Computed values

Compound & Space group & System & Functional & Computed VBM–CBM gap [eV] & measured \\
\hline
orthorhombic CoC$_4$N$_2$H$_4$Br$_2$ & Cmmm & - & SCAN+rVV10 & 1.00 & - \\
gamma-MoC & P-6m2 & - & MS2 & 0.00 & MoC (NaCl type, Fm-3m): band gap 0 eV (a metal, no gap) \\
orthorhombic InAlCu$_4$Sc$_6$ & Fmmm & - & GAM & 0.00 & - \\
rhombohedral CuPrO$_3$ & R$\bar{3}$c & shear strain of +3.38% between the [11$\bar{2}$0] and [0001] directions & SOGGA & 0.00 & - \\